Simulation summary

FeIr8 [I4/mmm]; PET-OMat-S (machine-learned potential); arithmetic mean of the Voigt and Reuss shear moduli 205.8 GPa; E_Hill 487.6 GPa; elastic modulus C11 565.3 GPa; elastic modulus C12 63.93 GPa; elastic modulus C13 150.5 GPa; elastic modulus C33 458.8 GPa
Ir7Sn [Fm-3m]; rev-vdW-DF2; arithmetic mean of the Voigt and Reuss shear moduli 173.4 GPa; E_Hill 439.0 GPa; elastic modulus C11 496.4 GPa; elastic modulus C12 220.3 GPa; ν_VRH 0.266; isotropic aggregate V_P 5.176 km s⁻¹
Be2ZnSe2Te [I-4m2]; PBEsol; arithmetic mean of the Voigt and Reuss shear moduli 39.35 GPa; E_Hill 98.85 GPa; elastic modulus C11 127.1 GPa; elastic modulus C12 25.18 GPa; elastic modulus C13 49.54 GPa
CsRbMg2Bi2 [P4mm]; PBEsol; arithmetic mean of the Voigt and Reuss shear moduli 11.42 GPa; E_Hill 28.24 GPa; elastic modulus C11 44.15 GPa; elastic modulus C12 6.71 GPa; elastic modulus C13 10.41 GPa
MgSc2Sn2 [P4/mbm]; SevenNet-l3i5 (machine-learned potential); arithmetic mean of the Voigt and Reuss shear moduli 27.37 GPa; E_Hill 71.19 GPa; elastic modulus C11 88.68 GPa; elastic modulus C12 45.07 GPa; elastic modulus C13 45.27 GPa; elastic modulus C33 86.04 GPa
Ga3B3As4Bi2 [P3m1]; PET-MAD-S 1.6 (machine-learned potential); arithmetic mean of the Voigt and Reuss shear moduli 54.70 GPa; E_Hill 132.7 GPa; elastic modulus C11 154.2 GPa; elastic modulus C12 41.97 GPa; elastic modulus C13 30.12 GPa; elastic modulus C33 180.8 GPa
Nb2Co2Al [Immm]; SevenNet-0 (machine-learned potential); arithmetic mean of the Voigt and Reuss shear moduli 33.99 GPa; E_Hill 96.10 GPa; ν_VRH 0.414; isotropic aggregate V_P 5.566 km s⁻¹; shear sound speed (polycrystalline) 2.137 km s⁻¹; θ_D from the mean sound velocity 294.2 K
Al2PbZrO6 [R3]; SevenNet-l3i5+D3(BJ) (machine-learned potential); arithmetic mean of the Voigt and Reuss shear moduli 77.66 GPa; E_Hill 199.2 GPa; elastic modulus C11 317.9 GPa; elastic modulus C12 135.3 GPa; elastic modulus C13 70.23 GPa; elastic modulus C33 224.4 GPa
Fe3CoPd4 [P4/mmm]; EAM (force field); arithmetic mean of the Voigt and Reuss shear moduli 57.16 GPa; E_Hill 155.0 GPa; elastic modulus C11 274.4 GPa; elastic modulus C12 109.1 GPa; elastic modulus C13 160.3 GPa; elastic modulus C33 205.8 GPa
Mo2B [P-31m]; SevenNet-l3i5 (machine-learned potential); arithmetic mean of the Voigt and Reuss shear moduli 81.04 GPa; E_Hill 222.6 GPa; elastic modulus C11 383.7 GPa; elastic modulus C12 227.7 GPa; elastic modulus C13 254.7 GPa; elastic modulus C33 399.1 GPa
Mg3Zn3S4Se2 [P3m1]; PET-OMAD-S (machine-learned potential); arithmetic mean of the Voigt and Reuss shear moduli 20.15 GPa; E_Hill 54.32 GPa; elastic modulus C11 89.13 GPa; elastic modulus C12 46.22 GPa; elastic modulus C13 39.92 GPa; elastic modulus C33 106.3 GPa
Be4CdSe5 [P3m1]; SevenNet-0 (machine-learned potential); arithmetic mean of the Voigt and Reuss shear moduli 27.50 GPa; E_Hill 71.83 GPa; elastic modulus C11 97.95 GPa; elastic modulus C12 38.78 GPa; elastic modulus C13 39.01 GPa; elastic modulus C33 130.2 GPa